Compound  Space group  System  Functional  Remark  Result
orthorhombic Li₅PS₄Cl₂  Amm2  sulfur-site bismuth (4-fold site), 6.25% Bi-doped  r2SCAN meta-GGA  doubtful  net spin magnetisation per cell 1 μ_B
AgH2SO5  P-1  neutral Ag vacancy (site 1 of 2), 36-atom cell  GGA-PBEsol  -  net spin magnetisation per cell 1 μ_B; maximum spin magnetic moment on a single atom 0.359 μ_B
Al2TeSe  P3m1  Cd substituting for Al (site 2 of 4), 1 in 16  DFT-LDA  doubtful: the moment doesn't fit the electron count, so bands are partly filled on this k-mesh  net spin magnetisation per cell 0.520 μ_B; maximum spin magnetic moment on a single atom 0.037 μ_B
tetragonal strontium hafnate  -  hafnium-site tantalum, 25% Ta-doped  r2SCAN+rVV10  doubtful: the moment doesn't fit the electron count, so bands are partly filled on this k-mesh  net spin magnetisation per cell 0.624 μ_B; maximum spin magnetic moment on a single atom 0.319 μ_B
rhombohedral FeLiC₂O₆  R-3  oxygen-site nitrogen, 1 out of 24  r2SCAN meta-GGA  not the ground state  net spin magnetisation per cell 19 μ_B; maximum spin magnetic moment on a single atom 4.106 μ_B
monoclinic KTaO₃ (KTO)  C2/m  tantalum-site titanium (5-fold site), 25% Ti-doped  DFT-LDA  -  net spin magnetisation per cell 1 μ_B; maximum spin magnetic moment on a single atom 0.184 μ_B
post-perovskite magnesium metagermanate  Cmcm  germanium-site niobium, 1 out of 6  AM05  -  net spin magnetisation per cell 0.960 μ_B; maximum spin magnetic moment on a single atom 0.680 μ_B
orthorhombic CuK₂Br₃  Pnma  bromine-site selenium (site 1 of 3), 1 out of 24  r2SCAN meta-GGA  -  net spin magnetisation per cell 1 μ_B; maximum spin magnetic moment on a single atom 0.257 μ_B
rhombohedral ReSrBa₂O₆  R-3  neutral barium vacancy, 30 atoms per supercell  r2SCAN+rVV10  -  net spin magnetisation per cell 0.917 μ_B; maximum spin magnetic moment on a single atom 0.306 μ_B
α-gallium(III) oxide  -  oxygen-site arsenic, 1 out of 24  r2SCAN meta-GGA  -  net spin magnetisation per cell 1 μ_B; maximum spin magnetic moment on a single atom 0.317 μ_B
trigonal MnTi₂Ba₃O₉  P-3m1  neutral oxygen vacancy (next to 2 Ti), 45 atoms per supercell  r2SCAN+rVV10  -  net spin magnetisation per cell 11 μ_B; maximum spin magnetic moment on a single atom 3.419 μ_B
ilmenite NiTiO3  R-3  Mo substituting for Ti, 7.14% Mo  GGA-PBEsol  not the ground state  net spin magnetisation per cell 26 μ_B; maximum spin magnetic moment on a single atom 1.506 μ_B
monoclinic FeAg₂GeSe₄  Pm  germanium-site aluminum, 1 out of 4  GGA-PBEsol  doubtful: it relaxed to a cell whose proportions differ from the given one's by over 8%  net spin magnetisation per cell 0.052 μ_B; maximum spin magnetic moment on a single atom 3.136 μ_B
Bi2Se3O10  C2/c  P substituting for Se (3-fold site), 1 in 6  r2SCAN meta-GGA  -  net spin magnetisation per cell 1 μ_B; maximum spin magnetic moment on a single atom 0.190 μ_B
triclinic SnZnAg₂S₃Te  P1  tellurium-site phosphorus, 1 out of 4  DFT-LDA  doubtful  net spin magnetisation per cell 0.397 μ_B; maximum spin magnetic moment on a single atom 0.172 μ_B
stannite CZTSe  -  tin-site lithium, 1 out of 4  r2SCAN meta-GGA  doubtful: the moment doesn't fit the electron count, so bands are partly filled on this k-mesh  net spin magnetisation per cell 1.59 μ_B; maximum spin magnetic moment on a single atom 0.092 μ_B